Computed values

r²SCAN gives epsilon-TaN in P-62m, hexagonal a minimum plasma frequency over polarization directions of 3.21 eV, a solar absorptivity of a planar surface of 54 % and a light transmittance τv for a 20-nm-thick layer of 16 %.

anisotropic Eliashberg theory in PBEsol predicts that Lu4RuOs in P4/mmm, tetragonal has an anisotropic Eliashberg Tc of 0.0 K.

HSE06+D3 predicts that Pb3Se2Br2 in R-3m, rhombohedral has a calculated bandgap energy of 1.42 eV. When Pb3Se2Br2 (cubic) is measured, the band gap is 1.48 eV.

r²SCAN+rVV10 gives CaSn2Br6 in P-31m, trigonal a formation energy per atom of -1.26 eV atom⁻¹.

a calculation of effective masses (r²SCAN on HSE06's structure, without spin-orbit coupling) gives double perovskite Ba2LuBiO6 an effective hole mass mh* along the direction of smallest mass of 1.16 m0, a largest principal effective mass of holes of 1.16 m0, a VB1–VB2 splitting at the VBM of 0.00 eV, a smallest splitting between the lowest and next conduction bands near the conduction band minimum of 2.63 eV and a smallest separation ΔE_min to the next band for near-edge hole states of 0.00 eV.

r²SCAN, for the best-conducting or the mean polarisation predicts that YMg2Ni in Cmcm, orthorhombic has an energy ħω_pl of the lowest plasma resonance (highest-conductivity or mean polarisation) of 12.47 eV.

r²SCAN+rVV10 predicts that AuPo2Cl in Cmcm, orthorhombic has an atomic volume of 28.6 Å³/atom.

r²SCAN with independent particles and HSE06's gap, where absorption reaches 1 per μm predicts that Sc2(CN2)3 in C2/m, monoclinic (gap: HSE06, wavelength: 589, thickness: 500) (remark: by direct transitions alone, 0.34 eV above the indirect gap) has an absorption onset (α = 1 μm⁻¹) of 4.37 eV.

r²SCAN gives Pb2GaNbO6 in Amm2, orthorhombic an atomic volume of 12.9 Å³/atom.

r²SCAN predicts that LiTi2Rh4In in P4/mmm has a calculated density of 9.05 g/cm³, an E_compound − E_competing phases of -13 meV per atom, a cohesive energy (E_coh) of 5.13 eV atom⁻¹ and a density of states at the Fermi energy of 0.20 per eV per atom.

r²SCAN, from the optical spectrum predicts that Sr2TlN in Cmcm has an intraband plasma frequency of 2.74 eV.

r²SCAN gives NaBaLuF6 in I-4 a magnetization M of 0.00 μ_B/atom.